Simulation summary

1. Sc3Hf5N8 (space group R-3m): r2SCAN meta-GGA density 10.31 g/cm³, energy above competing phases 1 meV/atom, cohesive energy 7.24 eV/atom, states at Fermi level 0.23 per eV per atom
2. ScIrV2O8 (space group Pnnm): r²SCAN+U density 5.17 g/cm³
3. Ti2TaGa2C2 (space group P-3m1): r2SCAN meta-GGA density 7.55 g/cm³, energy above competing phases 30 meV/atom, cohesive energy 6.19 eV/atom, states at Fermi level 0.43 per eV per atom
4. Ni3Ta7O20 (space group Cmm2): r2SCAN meta-GGA density 8.56 g/cm³, energy above competing phases 68 meV/atom, cohesive energy 6.89 eV/atom, states at Fermi level 0.20 per eV per atom
5. Bi2O2(C4O4) (space group C2/m): r²SCAN+rVV10 density 5.74 g/cm³, energy above competing phases 274 meV/atom, cohesive energy 5.32 eV/atom
6. Zr30BeIn4CBi18 (space group P-31m): r2SCAN meta-GGA density 9.48 g/cm³, energy above competing phases 28 meV/atom, cohesive energy 4.79 eV/atom, states at Fermi level 0.45 per eV per atom
7. Pd3AuNb2Te12 (space group C2/m): r²SCAN+rVV10 density 7.67 g/cm³, energy above competing phases 38 meV/atom, cohesive energy 3.72 eV/atom, states at Fermi level 0.19 per eV per atom
8. CsKC14Bi6 (space group P6): r²SCAN+rVV10 density 5.57 g/cm³, cohesive energy 5.72 eV/atom, states at Fermi level 0.368 per eV per atom